Task: estimate the PBEsol result for V3WS6 (R3) (using the Nb3WS6 cell parameters).
Answer: theoretical VBM–CBM gap 0.0 eV

Q: What does PBEsol give for Mg4PdAg2 (R-3m)?
A: The bulk modulus K is 65 GPa.

Task: estimate the PBEsol+DMFT result for Sn2NbTe4 (C2/m) (using the Ti2NbTe4 cell parameters).
Answer: largest screened d-shell local moment in the paramagnetic phase 0.439 μB, instantaneous d-shell moment (maximum over sites) 1.847 μB and quasiparticle mass enhancement 1.197

Q: What does PBEsol give for AgCd6Sn (P4/mmm)?
A: The formation enthalpy is 0.0 eV atom⁻¹.

Task: estimate the r2SCAN result for Ba5Bi2OS (P4/mmm).
Answer: V/N 37 A^3/atom

Task: estimate the r2SCAN result for IrRhSi2 (P21/m) (-1% (010) biaxial strain).
Answer: lattice parameter a 5.503 Å, unit-cell parameter b 3.207 Å, c-axis length 6.278 Å, density ρ 10.53 g/cc, average nearest-neighbor distance ⟨d_NN⟩ 2.405 Å and minimum first-shell distance around Ir 2.412 Å

Q: What does PET-OMat-S (machine-learned potential) give for LaRhSiP (P4/nmm)?
A: The elastic modulus C44 is 42.03 GPa, the Voigt-Reuss-Hill Poisson ratio ν_VRH is 0.255, the v_L (polycrystal) is 5.290 km s⁻¹, the aggregate shear-wave velocity V_S is 3.034 km s⁻¹ and the θ_D from elastic constants is 369.4 K.

Task: estimate the r2SCAN result for CaCu2O3 (Pmmn) (uniaxial [100] strain of +3%, laterally clamped).
Answer: mean density of states in a window of roughly ±0.4 eV centred on E_F 0.290 states/eV per atom, E(ε) − E(0) 7.215 meV atom⁻¹ and uniaxial normal stress (compression negative) 6.056 GPa

Task: estimate the r2SCAN result for ScCu2Zn (P4/mmm).
Answer: density ρ 6.719 g/cc, average nearest-neighbor distance ⟨d_NN⟩ 2.621 Å, lattice parameter a 3.097 Å, c-axis length 6.119 Å and Sc-site bond length averaged over the 12 nearest neighbours 2.884 Å

Q: What does LDA give for Sn4SSe6Te (P3m1) (uniaxial [11-20] strain of +4.5%, laterally clamped)?
A: The theoretical VBM–CBM gap is 0.0 eV.

Q: What does PBEsol give for Mn3Fe2Ni2 (Imm2) (10 GPa) (remark: doubtful)?
A: The magnetic moment is 0.2 μ_B/atom.

Task: estimate the rMS-RPBEl result for HfRh4In2Si (P4/mmm) (remark: doubtful: it includes the strain energy of another functional's geometry).
Answer: formation enthalpy -0.6 eV atom⁻¹

Task: estimate the EV93 result for CsK2Ag3C6 (C2/m) (using the RbK2Ag3C6 cell parameters) (remark: doubtful).
Answer: m_e* 0.56 m_0

Task: estimate the PBEsol result for Li3AsSSe3 (Cm) (Cm ordered phase, 50% dissimilar pairs).
Answer: V/N 22 A^3/atom

Q: What does HSE06 give for BN (F-43m) (+3.6% shear deformation between [110] and [001])?
A: The average nearest-neighbor distance ⟨d_NN⟩ is 1.535 Å, the minimum first-shell distance around N is 1.535 Å and the maximum distance from N to its first-shell neighbors is 1.583 Å.

Q: What does PBEsol give for Sr2VS4 (I4/mmm)?
A: The V/N is 22 A^3/atom.